DFT results

crystal	symmetry	functional	E_form [eV per atom]	measured
monoclinic HgMnIO₆	No. 5	r²SCAN	-0.80	-
CrP4O11	P21/c	r2SCAN+U	-2.29	-
cubic FrLa₃F₁₀	No. 225	r²SCAN	-4.26	-
rhombohedral Zr₃MnCo₇Ir	No. 160	r²SCAN	-0.30	-
monoclinic Ti₃Cu₂Al₄	No. 12	r²SCAN	-0.38	-
YRh3O6	Cmmm	r²SCAN	-1.63	-
HfNbGeC	P-3m1	r²SCAN	-0.74	-
SrGeOsO6	C2	r²SCAN	-1.88	-
monoclinic LiBaGaAs₂	No. 12	r²SCAN	-0.95	-
SrIrPdSn2	P4/nmm	r²SCAN	-0.65	-
monoclinic Mn₃FeAsP₃	No. 6	r²SCAN	-0.44	-
Ni9Zn2Al	P4/mmm	r²SCAN	-0.21	-
cubic Tl₆TaVS₈	No. 215	r2SCAN+rVV10	-0.75	-
PtNb8Se20	C2/m	r2SCAN+rVV10	-0.89	-
monoclinic NaN₃	-	r²SCAN	-0.13	NaN3 (R-3m): formation enthalpy 21.25 kJ/mol (298 K)
monoclinic Na₂U₃Se₈	No. 12	r2SCAN+rVV10	-1.34	-
tetragonal Sr₂Ni₃PtSn₄	No. 115	r²SCAN	-0.51	-
monoclinic SrZn₃Ge₂	No. 12	r²SCAN	-0.29	-
monoclinic NaCa₂PuO₆	No. 14	r2SCAN+U	-2.78	-
CaMgNi	P-62m	r²SCAN	-0.06	-
orthorhombic TiFeSi₂	No. 71	r²SCAN	-0.57	-
monoclinic La₂Ge₂Si	No. 12	r²SCAN	-0.81	-
monoclinic Li₆BrCl₅	No. 12	r²SCAN	-2.01	-
Ba7RhAu3	Cm	r²SCAN	-0.47	-
monoclinic Y₂V₄Fe₃C₃	No. 15	r²SCAN	-0.35	-
Mg2PtNpO8	Cmmm	r²SCAN	-2.09	-
hexagonal Y₂Co₇B₃	No. 191	r²SCAN	-0.31	-
orthorhombic V₄AlSn	No. 65	r²SCAN	-0.20	-
tetragonal LaCuAs₂	No. 139	r²SCAN	-0.99	-
tetragonal Nb₄Ir₅Sb₅	No. 82	r²SCAN	-0.62	-
rhombohedral La₂MgNi₁₆	No. 160	r²SCAN	-0.14	-
monoclinic C₁₆H₁₂CdCl₂N₄O₂	No. 15	r2SCAN+rVV10	-0.26	-